Simulation summary

Q: What does LDA give for TaSnPt2Se8 (Pm)?
A: The density of states within about 0.4 eV of the Fermi level is 0.269 states/eV per atom.

Task: estimate the HSEsol result for the Zr-Ir-Pt-Ag compound Zr₄IrPt₇Ag₄ (No. 5) (far pair).
Answer: density of states within about 0.4 eV of the Fermi level 0.310 states/eV per atom

Q: What does MS0 give for neutral Ti on the Ni site in ordered Hf₀.₅Ti₀.₅Ni₂ (No. 216) (24-atom cell)?
A: The density of states within about 0.4 eV of the Fermi level is 0.937 states/eV per atom.

Task: estimate the HSE06 result for neutral Sc on the Pd site (site 3 of 5) in Sc-Pd-Ag compound ScPd₁₄Ag (No. 123) (32-atom cell).
Answer: density of states within about 0.4 eV of the Fermi level 0.651 states/eV per atom

Q: What does r2SCAN+D3(BJ)+SOC give for 4Hb-TaSe2 (P63/mmc)?
A: The density of states within about 0.4 eV of the Fermi level is 0.527 states/eV per atom.

Q: What does r2SCAN-L give for a neutral Nb-site vacancy (site 2 of 2) in Ti-Nb-W-Al compound TiNb₂WAl₁₂ (No. 35) (48-atom cell)?
A: The density of states within about 0.4 eV of the Fermi level is 0.242 states/eV per atom.

Q: What does r2SCAN+SOC give for Y3VPd12 (P4/mmm)?
A: The density of states within about 0.4 eV of the Fermi level is 0.481 states/eV per atom.

Q: What does r²SCAN give for Ag substituting for Cu in tetragonal CuCr₂O₄ (No. 141) (1 in 4)?
A: The density of states within about 0.4 eV of the Fermi level is 0.436 states/eV per atom, the spin polarisation near the Fermi level is 99.67 %, the net spin moment of the cell is 20 μB and the largest spin moment on one atom is 2.452 μB.

Task: estimate the HSE06 result for Lu substituting for Pd in PdSe₂ (palladium selenide) (No. 205) (1 in 8).
Answer: density of states within about 0.4 eV of the Fermi level 0.423 states/eV per atom

Q: What does BEEF-vdW give for the Ta-V-Ni compound Ta₂V₃Ni (No. 166)?
A: The density of states within about 0.4 eV of the Fermi level is 1.137 states/eV per atom.

Q: What does PBEsol give for the neutral F self-interstitial in Sr₅Pb₃F (strontium lead fluoride) (No. 69) (36-atom cell)?
A: The density of states within about 0.4 eV of the Fermi level is 0.602 states/eV per atom.

Task: estimate the MS0 result for Hf₄CuGaC₂ (hafnium copper gallium carbide) (No. 187).
Answer: density of states within about 0.4 eV of the Fermi level 0.467 states/eV per atom

Task: estimate the SCAN+rVV10 result for MgMnIn4Se5S3 (P1).
Answer: density of states within about 0.4 eV of the Fermi level 0.084 states/eV per atom, spin polarisation near the Fermi level 90.37 % and largest spin moment on one atom 4.356 μB

Task: estimate the MVS result for the Ba-Cu-Sn compound BaCuSn (No. 129).
Answer: density of states within about 0.4 eV of the Fermi level 0.552 states/eV per atom

Q: What does HSE06 give for N substituting for O (2-fold site) in WInO4 (P21/c) (1 in 16)?
A: The density of states within about 0.4 eV of the Fermi level is 0.249 states/eV per atom.

Q: What does vdW-DF3-opt2 give for a neutral Zn-on-Al antisite in Ca5Zn2Al (Fmmm) (32-atom cell)?
A: The density of states within about 0.4 eV of the Fermi level is 0.911 states/eV per atom.

Task: estimate the TM result for Pt substituting for Pd in Ta-Pd-Cu compound TaPdCu₄ (No. 216) (1 in 4) (remark: doubtful: the cell isn't fully relaxed).
Answer: density of states within about 0.4 eV of the Fermi level 0.454 states/eV per atom

Q: What does PBEsol give for Ta substituting for Ti in δ′-Ti₂N (No. 141) (1 in 20)?
A: The density of states within about 0.4 eV of the Fermi level is 0.473 states/eV per atom.

Q: What does PBEsol give for Ni₃Ag₆InSb (nickel silver indium antimonide) (No. 8)?
A: The density of states within about 0.4 eV of the Fermi level is 0.520 states/eV per atom.

Q: What does HSE06 give for Mg substituting for Ti (14-fold site) in Ti-Ru compound Ti₃Ru (No. 123) (1 in 24)?
A: The density of states within about 0.4 eV of the Fermi level is 0.688 states/eV per atom.

Q: What does HSE06 give for neutral Cu on the Ir site in Mg-Ir-Cu compound Mg₄IrCu₃ (No. 123) (32-atom cell)?
A: The density of states within about 0.4 eV of the Fermi level is 0.284 states/eV per atom.

Task: estimate the PBEsol result for the Cr-Ru-Pt compound CrRu₃Pt₂ (No. 6).
Answer: density of states within about 0.4 eV of the Fermi level 0.932 states/eV per atom and energy of mixing from CrRu5 and CrPt5 in the P-62m structure -28.41 meV/atom

Q: What does AM05 give for neutral La on the Mg site (next to 2 Cu, 5 La, 4 Mg and 1 Pt) in Mg-La-Pt-Cu compound Mg₄La₂PtCu (No. 38) (32-atom cell)?
A: The density of states within about 0.4 eV of the Fermi level is 0.683 states/eV per atom.

Task: estimate the r²SCAN result for C substituting for B in TiMoB₄ (titanium molybdenum boride) (No. 191) (1 in 16).
Answer: density of states within about 0.4 eV of the Fermi level 0.358 states/eV per atom